Computed values

Calculations on NiGe2 [I4/mcm] with DFT-PBEsol yield an electrical resistivity at 300 K of 20.0 μΩ-cm. Calculations on Cd₂ZnSeTe₂ [I4̄m2] (+2.4% [001]/[100] shear strain) with PET-OMat-S+D3(BJ) (machine-learned potential) yield an energy relative to the unstrained structure of 1.130 meV/atom and a shear stress of 0.515 GPa. With SevenNet-l3i5 (machine-learned potential), we obtain for MgSm₃Y₂ [P4/mmm] a lowest Γ-point phonon frequency excluding acoustic modes (imaginary reported as negative) of 37.89 1/cm. Calculations on Mg3Hg3Se4Te2 [P3m1] with DFT (LDA) (remark: doubtful: it includes the strain energy of another functional's geometry) yield a formation energy of -0.61 eV atom⁻¹. With optB88-vdW, we obtain for YZrSn [P4/nmm] an electronic density of states near the Fermi level (within about 0.2 eV) of 0.807 states/eV per atom. Calculations on AgCaCoH6 [F-43m] with DFT-PBEsol yield a hole effective mass (harmonic mean over directions) of 1.351 m_0, a Hill-averaged shear modulus G_H of 38.23 GPa, a VRH Young's modulus of 96.92 GPa, a C11 of 117.6 GPa and a C12 of 45.50 GPa. With hybrid DFT (HSE06), we obtain for Sr₄MnPdO₆ [C2/m] a magnetic moment of 0.42 Bohr magnetons per atom. With QSGW, we obtain for B3 beryllium monosulfide a theoretical smallest valence-to-conduction band gap at the same k-point of 7.858 eV. With PET-OMat-S (machine-learned potential), we obtain for Cu₂SiSeTe₂ [Cmc2₁] a lowest Γ-point phonon frequency excluding acoustic modes (imaginary reported as negative) of 36.04 1/cm, a directionally averaged lattice thermal conductivity κ_L at 300 K of 3.247 W/(m K) and a Tr(κ_L)/3 at 300 K with zero isotopic mass variance of 3.294 W/(m K). With hybrid DFT (HSE06), we obtain for rubidium bisulfide [Cmcm] (-1% (001) biaxial strain) a theoretical smallest valence-to-conduction band gap at the same k-point of 4.194 eV. Calculations on NbW₂S₄Te₂ [Cm] with r²SCAN+D3(BJ) yield a formation energy of -0.79 eV atom⁻¹. With HLE16, we obtain for In₃Al₄P₆As [R3m] an electron effective mass of 0.18 m_0.